rev-vdW-DF2 predicts that the band of the antisymmetric deformation of SiH3 bonded to Si (2 modes per cell) at the reacting site after the step SiH3Cl(g) → SiH3* + Cl* (at two bonded surface atoms (bare Si and bare Si)) on otherwise H-passivated (110) surface of Si (1.3 nm² cell) (remark: not checked against measurements; the product may have lower forms) has an IR band intensity per simulation cell (electric field along the surface normal) of 2.2 km/mol.

PBEsol predicts that the band of the O-H stretch of hydrogen-bonded OH bonded to Hf and Si (one mode per cell) at the reacting site before the step O-H* + O-HfCl3* → (O)2HfCl2* + HCl (earlier: HfCl4 binds at O-H and loses Cl as HCl) on amorphous SiO2 with 4.1 OH per nm² (1.5 nm² cell) (remark: not checked against measurements; one small patch, and a learned potential made the glass) has an IR band intensity per simulation cell (electric field along the surface normal) of 81 km/mol.